niobium molybdenum nitride NbMoN2 [P-6m2], pressure: 5 GPa by MACE-MPA-0 (machine-learned potential) → frequency of the lowest Γ-point optical mode (negative values denote imaginary frequencies) 179.9 cm-1
magnesium tin sulfide MgSnS2 [P4/nmm] by rVV10 → frequency of the lowest Γ-point optical mode (negative values denote imaginary frequencies) -83.95 cm-1
rhodium oxide RhO2, two-dimensional crystal, both in-plane lattice constants changed by -1% by PET-OMat-S (machine-learned potential) → frequency of the lowest Γ-point optical mode (negative values denote imaginary frequencies) 468.4 cm-1
2H-CuGaO2, under biaxial strain of +0.8% in the (0001) plane by GGA-PBE → frequency of the lowest Γ-point optical mode (negative values denote imaginary frequencies) 50.53 cm-1
AgSeTe2 [I4/mmm] by GGA-PBEsol → frequency of the lowest Γ-point optical mode (negative values denote imaginary frequencies) 24.16 cm-1
WC-type NNb [P-6m2], [0001] axis strained uniaxially by -0.5% by MACE-MPA-0 (machine-learned potential) → frequency of the lowest Γ-point optical mode (negative values denote imaginary frequencies) 529.2 cm-1
Cl2INa3 [P-3m1], +2.4% equibiaxial strain in (0001), other strain components zero by GGA-PBE → frequency of the lowest Γ-point optical mode (negative values denote imaginary frequencies) 50.90 cm-1, orientationally averaged electronic relative permittivity εr,∞ 2.781
3R-MoSe2, under biaxial strain of +0.75% in the (0001) plane by PBE+D3(BJ) → frequency of the lowest Γ-point optical mode (negative values denote imaginary frequencies) 167.7 cm-1